{"compound": "monoclinic ZrO2", "space_group": "P21/c", "system": "complex formed by an yttrium-on-zirconium substitution and a carbon-on-oxygen substitution (Y_Zr–C_O), charge 0, spin 1/2, on the O site with 3 Zr at a mean 2.09 Å, about C1 symmetry, nucleus: Zr with 6 O at 2.09 to 2.31 Å and 1 C at 2.25 Å, 2.25 Å from the atom with the most spin", "method": "HSE", "remark": "the isotropic part is numerically unsure by about 3 MHz; the isotropic part lacks core polarization", "⁹¹Zr isotropic hyperfine coupling constant [MHz]": 11.5}
{"compound": "HfZrO4", "space_group": "Pc", "system": "complex formed by a missing zirconium atom and a tungsten-on-hafnium substitution (v_Zr–W_Hf), polar orthorhombic phase, Hf and Zr in alternate (001) planes, charge -1, spin 1/2, about C1 symmetry, nucleus: Zr with 7 O at 2.00 to 2.29 Å, 2.13 Å from the atom with the most spin", "method": "PBEsol on HSE06 geometries", "remark": "this charge is never the stable one; the isotropic part is numerically unsure by about 3 MHz; the isotropic part lacks core polarization", "⁹¹Zr isotropic hyperfine coupling constant [MHz]": 9.81}